[RPBE + dilute-defect thermodynamics] Al8Mo3 (#12), Mo-rich by 0.2 at.%, β = 101° (remark: the same calculation in r2SCAN missed its lab check on diffusion in compounds; a lower path may exist): effective activation energy for Mo vacancy-mediated diffusion along the a axis at 300 °C (formation + migration) = 6.82 eV, Arrhenius activation energy of D_a for the Al antisite-vacancy pair at 300 °C, including defect formation and migration = 11.07 eV, Arrhenius activation energy of D_a for the Mo antisite-vacancy pair at 300 °C, including defect formation and migration = 2.63 eV, Q_2V,eff (∥ a, 300 °C), E_f,2V + E_m,2V = 6.99 eV, apparent activation energy of a-axis diffusion by the Mo interstitial mechanism at 300 °C, including defect formation and migration = 4.68 eV